Computed values

| Crystal | Symmetry | Method | Formation energy [eV/atom] |
|---|---|---|---|
| TlPbTa3TeO10F2 | P212121 | r2SCAN | -2.49 |
| Ir3ThB2 | P6/mmm, hexagonal | r2SCAN | -0.75 |
| Sc2PdB3C3Bi | P-6, hexagonal | r2SCAN | -0.45 |
| NaGaAlSnAs3 | R3m | r2SCAN | -0.46 |
| PdBa2O3 | Immm, orthorhombic | r2SCAN+rVV10 | -2.26 |
| Sr2Rh3Ir2B4 | Fmmm | r2SCAN | -0.62 |
| MoNi3O6 | R3, rhombohedral | r2SCAN+U | -1.47 |
| ZrBi2O4F2 | Aea2, orthorhombic | HSE06 | -2.28 |
| GaSbO4 | P-421m, tetragonal | r2SCAN+rVV10 | -1.87 |
| Ti3N5 | P4/nmm, tetragonal | r2SCAN | -1.36 |
| W2Sn5S13 | P312, trigonal | HSE06+D3 | -0.58 |
| Al8Ni2Ca | Pbam, orthorhombic | r2SCAN | -0.41 |
| NiZrGe | P-62m, hexagonal | r2SCAN | -0.76 |
| PbSe4 | P1, triclinic | r2SCAN+rVV10 | -0.23 |
| Y5Ge2Te2 | Cmce, orthorhombic | r2SCAN+rVV10 | -1.23 |
| TcIrMg2O6 | P21/c, monoclinic | r2SCAN | -1.89 |